First-principles data

crystal  space group  case  functional  remark  calculated band gap [eV]  experimental value
CsLiSnBr4Cl2  C2  -  HSE06  -  3.4  -
calcium metagermanate perovskite  #62  -  r2SCAN  -  2.9  -
tetragonal GaNbO4 (gallium orthoniobate)  #82  lattice fixed to that of GaVO4  HISS  -  7.4  -
trigonal InGaAs2  #156  -  r2SCAN  doubtful: the gap is so narrow that the bands may be crossed or inverted  0.1  Ga0.5In0.5As (alloy, F-43m): band gap = 0.72 eV (polycrystal, 300 K, direct, n = 5e16 to 2.5e18 cm-3, photoconductivity)